Crystal & Symmetry & Case & Theory & Remark & Result \\
\hline
(11$\bar{2}$0) Al1 In1 P1 Sb1 surface & R3m & 10.8 Å thick film & PBE & - & E$_{vac}$ − E$_{VBM}$ 5.00 eV \\
Cu4OSe & P-43m & - & PBE & doubtful & ⟨ε$_∞$⟩ 8.968; directionally averaged long-wavelength refractive index 2.995 \\